Crystal & System & Theory & Remark & Pseudocubic short-axis length [angstrom] & Middle pseudocubic lattice parameter [angstrom] & Long-axis lattice parameter of the pseudocubic cell [angstrom] \\
\hline
Hf0.75Zr0.25O2 + 6.25 at.% Ba (cation basis), orthorhombic Pbca, antipolar, with 3.12% of O sites empty to balance the dopant charge & σ = 0, single SQS configuration, Hf23Zr7Ba2O62 & r2SCAN+rVV10 & not checked against measurements & 4.997 & 5.118 & 5.277 \\
strontium-doped ZrO2 in the polar Pca2_1 phase, Sr on 6.25% of cation sites with compensating V_O on 3.12% of O sites & epitaxially strained to the (001) plane of the polar phase at -2% biaxial strain, in its own lowest-energy orientation, single Zr30Sr2O62 SQS & DFT (r2SCAN) & not checked against measurements & 4.977 & 5.203 & 5.334 \\